DFT results

DFT-r2SCAN run on wurtzite aluminum nitride, H_i, charge +1 (remark: rough, as an atom is too loosely held to be harmonic) finished: stretching force constant between H and N (the nearest N) = 40.2 eV/Å², stretching force constant between H and Al (the nearest Al) = 1.7 eV/Å², stretching force constant between H and Al (the 2nd to 4th nearest Al) = 1.4 eV/Å²